{"formula": "non-crystalline InGaZnO4", "case": "Zn atom (bonded to 4 O at 1.87 to 2.00 Å), quenched, defect-free, sample ID 2", "xc": "LAK on r2SCAN geometries", "remark": "such values missed their lab check; a learned potential made the glass", "⁶⁷Zn quadrupole coupling constant (C_Q) [MHz]": -23.0}